Computed values

With r²SCAN+U, we obtain for trigonal PbInMoF6 [P-31c, #163] a heat of formation of -2.44 eV atom⁻¹.